First-principles data

1. Zn0.5Mg0.5Al2O4 (Fd-3m), random alloy: DFT-HSE06 calculated SOC-corrected band gap 6.48 eV, calculated smallest valence-to-conduction band separation at the same k-point 6.48 eV, calculated Eg bowing factor 0.43 eV
2. C10H8Cl2N2OPb (C2), (101) surface, ending in H over H and HCl, from the bulk band edges: r2SCAN+rVV10 VBM depth below vacuum 5.80 eV
3. thiospinel CuV2S4(311) surface, top layer 3 S, then S: DFT-r2SCAN WF 5.73 eV
4. W3MoSe8 (P-6m2, #187), W vacancy (V_W), 1a (0, 0, 0), allowed μi giving the lowest defect ΔHf: r2SCAN+rVV10 with HSE06 band edges (remark: further charges may be stable) defect formation energy with EF halfway between the VBM and CBM 3.28 eV